## ScNbCo2Sb2 [Pmn21], (010) surface, 8.4 Å film
r²SCAN+rVV10 results
surface energy: 2.3 J/m2

## Nb3Rh2Cu2Al [Pmm2, #25]
LDA results
density of states within about 0.4 eV of the Fermi level: 0.719 states/eV per atom

## BaRh3B2 [P6/mmm, #191]
HSE06 results
density of states within about 0.4 eV of the Fermi level: 0.206 states/eV per atom

## BaSr2CaSb2O [I4mm]
r2SCAN results
energy of formation: -1.8 eV/atom

## K2MoCl4Br2 [C2/m]
PET-OMat-S (machine-learned potential) results
energy of formation: -1.5 eV/atom

## Ag5Cu3 [Pmm2, #25], gold replacing copper (site 2 of 2), 1 in 12
r2SCAN results
density of states within about 0.4 eV of the Fermi level: 0.268 states/eV per atom

## Mn2AlSi, film, in (100) orientation,, about 8 Å thick (on the ordered crystal's own axes), with Zn for the outermost Al
r2SCAN results
net moment: 1.6 μB/atom

## Sc3Ru3ZnGa8 [R3m, #160], middle pair
PET-MAD-S 1.6 (machine-learned potential) results
remark: doubtful: the cell, or its vacuum, may be too small for this result
interaction energy of the pair (negative for attraction): 0.256 eV

## Fr2LiInCl6 [Fm-3m, #225], neutral francium-site vacancy, 30-atom cell
HISS results
calculated widest gap near the Fermi level: 4.664 eV
calculated gap between filled and empty levels: 0.000 eV
largest spin moment on one atom: 0.098 μB

## Mg2NbPd3 [P4/mmm, #123], (101) slab, 11.3 Å film
HSE06 results
remark: doubtful: it includes the strain energy of another functional's geometry
surface energy: 1.7 J/m2

## ordered TiBr0.5I2.5 [Amm2, #38]
HISS results
largest spin moment on one atom: 0.947 μB

## La2CuO4 [Cmce], P substituting for O (6-fold site), 1 in 16
r2SCAN results
density of states within about 0.4 eV of the Fermi level: 0.130 states/eV per atom

## LiYS2 [I41/amd]
HSE06 results
volume: 20 Å³/atom

## As2Te5 [C2/m]
r²SCAN+D3(BJ) results
density of states within about 0.4 eV of the Fermi level: 0.180 states/eV per atom

## delta-Pd2Al3
r²SCAN+rVV10 results
density of states within about 0.4 eV of the Fermi level: 0.220 states/eV per atom

## Ni8Sn2Sb [Immm], (001) surface, 10.9 Å film
HSE06 results
work function: 4.5 eV

## Sr2Fe2OS2F2 [I4/mmm, #139], neutral interstitial oxygen, 36-atom cell
r2SCAN results
density of states within about 0.4 eV of the Fermi level: 0.265 states/eV per atom
spin polarisation near the Fermi level: -40.66 %
largest spin moment on one atom: 3.601 μB

## LaO3 [Cmcm, #63], (100) slab, 10.1 Å film
PBEsol results
surface energy: 1.2 J/m2

## WCrO4 [Cmmm, #65], (010) slab, 10.0 Å film
SevenNet-l3i5 (machine-learned potential) results
remark: not the ground state
surface energy: 0.7 J/m2

## α-RuI3 [R-3, #148], 2D sheet, 1 layer
optB88-vdW results
density of states within about 0.2 eV of the Fermi level: 1.615 states/eV per atom

## VMnFeCo [F-43m, #216], neutral iron-site vacancy, 32-atom cell, from the pure elements
PBEsol results
remark: doubtful
defect formation energy: 2.5 eV

## BaZnGe3 [I4mm, #107]
PET-OMat-S (machine-learned potential) results
volume: 23 Å³/atom

## LiYbS2 [R-3m, #166], tellurium replacing sulfur, 1 in 14
HSE03 results
density of states within about 0.4 eV of the Fermi level: 0.685 states/eV per atom

## Si2C [I-4m2], (100) surface, 6.5 Å film
MS0 results
remark: doubtful: the k-mesh, or the interpolation on it, may be too coarse
work function: 4.6 eV